Within EAM (force field), Pt₃Ag₂ (C2/m) is found to have an isotropic shear modulus μ (Hill approximation) of 60.80 GPa, an isotropic Young's modulus in the Voigt–Reuss–Hill (VRH) scheme of 167.7 GPa, a Hill-averaged Poisson ratio of 0.379, a polycrystalline longitudinal elastic wave velocity vl of 4.208 km/s, a transverse acoustic velocity vT in polycrystalline form of 1.860 km/s and a Debye temperature (elastic) of 252.7 K.

Within DFT (PBE), the (110) facet of zinc-blende aluminium arsenide (F-43m) (16.2 Å thin film) is found to have a VBM depth below vacuum of 5.32 eV. As measured, AlAs (F-43m) has an ionisation energy of 6 eV.

Sb substituting for W in δ-WN (P-6m2) (5.56% Sb) was studied in DFT (PBEsol), where its mean density of states in a window of roughly ±0.4 eV centred on EF equals 0.427 states/eV per atom.

Ga substituting for Ag in CaAg (Cmcm) (1 in 12) was studied in DFT (r2SCAN) (remark: doubtful: it includes the strain energy of another functional's geometry), where its substitution energy E_sub equals -0.24 eV.